With PBEsol on r²SCAN geometries, we obtain for Be substituted at the Mo position in non-crystalline MoN (unweighted average over sites) (remark: not checked against measurements; a learned potential made the glass; other atoms move most in some hops; sites were chosen for an easy hop of the host's atom) an activation barrier for a jump into an adjacent vacant Mo site of 0.55 eV.